Simulation summary

Within r2SCAN, Y3PdZn2 (space group P4/mmm) is found to have a shortest Y–Pd bond length of 3.04 Å and a shortest Y–Zn bond length of 3.06 Å.
Y4Ni6Al23 (space group C2/m) was studied in r2SCAN, where its shortest Ni–Al bond length equals 2.32 Å, its shortest Al–Al distance equals 2.59 Å and its shortest Y–Al bond length equals 3.03 Å.